clean TiN(100), surface Ti atom (bonded to 5 N, and to O of the adsorbate; 0.5 Å above the adsorbate-free surface's top heavy atom; one of 3 alike) beside reacted O3 (split into 3 × O (on Ti)), at a coverage of 0.86/nm²; r²SCAN on r²SCAN+rVV10 geometries (remark: other products may be lower); Bader charge of Ti (ground state) 1.98 e; Bader charge of Ti (with the core hole, counting its charge) 1.69 e